Crystal & Method & Band offset VBM(film) − VBM(substrate) [eV] & Band offset CBM(film) − CBM(substrate) [eV] \\
\hline
film of rhombohedral CdCN$_2$(01-12) on cubic BaF$_2$(110) & r2SCAN+rVV10 with HSE06 band edges & 3.42 & -1.82 \\
film of cubic Li$_2$S(111) on cubic InP(111)A, fit 3 & r2SCAN+rVV10 with HSE06 band edges & -1.67 & 1.27 \\
film of hexagonal MoSe$_2$(0001) on cubic ThO$_2$(111) & r2SCAN+rVV10 with HSE06 band edges & 1.51 & -3.12 \\
film of cubic CsBr(110) on cubic Si(110), fit 2 & r2SCAN+rVV10 with HSE06 band edges & -2.54 & 1.91 \\
film of trigonal CaMg$_2$As$_2$(0001) on cubic Xe(111), fit 2 & r2SCAN+rVV10 with HSE06 band edges & 4.38 & -0.748 \\
Pnnm RuSb2(010) on Fm-3m Rb2PtCl6(100), fit 4 & r2SCAN+rVV10 with HSE06 band edges & 2.03 & -0.462 \\
Pnma BaCu2S2(100) on P4/nmm LaOCl(001) & r2SCAN+rVV10 with HSE06 band edges & 3.68 & 0.105 \\
film of cubic CuCl(110) on tetragonal BAsO$_4$(100) & r2SCAN+rVV10 with HSE06 band edges & 5.40 & 1.02 \\
film of 2H delafossite AgAlO$_2$(11-20) on orthorhombic BiNbO$_4$(100) & r2SCAN+rVV10 with HSE06 band edges & 1.11 & -0.155 \\
film of orthorhombic perovskite NaMgF$_3$(001) on trigonal SiO$_2$(10-10) & r2SCAN+rVV10 with HSE06 band edges & -1.26 & 0.481 \\
film of cubic ZnAl$_2$O$_4$(110) on orthorhombic BaZnF$_4$(010) & r2SCAN+rVV10 with HSE06 band edges & 2.18 & 1.05 \\
film of tetragonal AlInP$_2$(001) [zincblende (100)] on rock-salt NiO(100) & r2SCAN+rVV10 with HSE06 band edges & 0.817 & -1.62 \\
film of tetragonal Ga$_2$AsP(001) [zincblende (100)] on cubic SrO(100) & r2SCAN+rVV10 with HSE06 band edges & 2.80 & -0.215 \\
film of hexagonal CdSe(10-10) on marcasite-type OsSb$_2$(101) & r2SCAN+rVV10 with HSE06 band edges & -0.927 & -0.355 \\
film of cubic ZnSe(110) on cubic LaP(100) & r2SCAN+rVV10 with HSE06 band edges & -0.903 & 1.36 \\
film of trigonal CuScS$_2$(11-20) on tetragonal AgAlS$_2$(103) & r2SCAN+rVV10 with HSE06 band edges & 0.954 & -0.389 \\